First-principles data

formula  space group  case  functional  net spin on all the Ge atoms [electrons]  net spin on all the Hg atoms [electrons]  net spin on all the O atoms [electrons]
rutile GeO$_2$  P4$_2$/mnm  Hg incorporated on the Ge sublattice (Hg$_{Ge}$), charge +1, spin 1/2, about D2h symmetry  DFT-HSE06  0.00  0.23  0.76